Calculated properties

TiMo in P4/mmm / DFT-PBE / ω_p ∥ c: 6.642 eV / product of resistivity and electron mean free path, averaged over directions: 5.668 10⁻¹⁶ Ω m² / bulk resistivity × MFP, basal plane: 5.586 10⁻¹⁶ Ω m² / ρ × λ parallel to the c axis: 5.839 10⁻¹⁶ Ω m²